First-principles data

With PBE, we obtain for an elpasolite Cs₂KScCl₆(110) slab (15.7 Å thin film) a valence band maximum below the vacuum level of 6.52 eV. Calculations on a sheet of Sb4SeTe5 (P2/m) (3 layers) with RPBE+D3 yield an average electron effective mass of 0.10 m_0. Calculations on B2AlN3 (I-4m2) with PBE yield a cell length a of 2.723 Å, a unit-cell edge length c of 11.97 Å, a ρ of 3.393 g cm⁻³, a mean nearest-neighbour distance of 1.655 Å and a minimum nearest-neighbour distance of 1.617 Å. With MACE-MPA-0 (machine-learned potential), we obtain for Si₃Ge₅ (P-43m, No. 215) a K0 of 76 GPa. With r2SCAN, we obtain for a neutral missing tungsten atom (V(W)) in TaWC (P3m1, No. 156) (27-atom cell, chemical potentials of the pure elements) an E_f of 3.06 eV. With PBE0@PBE, we obtain for an Al₂PSb(11-20) slab (R3m, No. 160) (8.3 Å thin film) a calculated minimum direct band gap of 2.522 eV. With PBE+D3(BJ), we obtain for P substituting for Te (site 1 of 4) in MoTe4Br (P-1) (1 in 16) a substitution energy of 0.86 eV. With r2SCAN, we obtain for a Ga₂S₃(11-20) slab (R-3, No. 148) (6.2 Å thin film) (remark: doubtful: the cells may differ in a second way, such as a distortion that only some of them made, so their differences needn't come from the stated change) a calculated minimum direct band gap of 2.686 eV. Measurements on bulk Ga2S3 (Cc) find a band gap of 3.2 eV. With PBEsol, we obtain for Sn₂GeSi₅ (R3m, No. 160) a mean density of states in a window of roughly ±0.4 eV centred on EF of 0.080 states/eV per atom. Calculations on a Pt₅PdSi₃(100) slab (C2, No. 5) (6.1 Å thin film) with PBE yield a mean density of states in a window of roughly ±0.2 eV centred on EF of 0.288 states/eV per atom. With PBEsol, we obtain for ScInGa₂N₄ (P2/m, No. 10) a ρ of 6.922 g cm⁻³, a mean nearest-neighbour distance of 2.153 Å, a cell length a of 5.360 Å, a b lattice parameter of 3.130 Å, a unit-cell edge length c of 5.382 Å and a conventional unit-cell parameter β of 109.3 deg. Calculations on substitutional iron on the tungsten site (Fe(W)) in WMoSe₃Te (P3m1, No. 156) (1 in every 4 substituted) with optB88-vdW (remark: doubtful: it includes the strain energy of another functional's geometry) yield a substitution energy of 1.30 eV.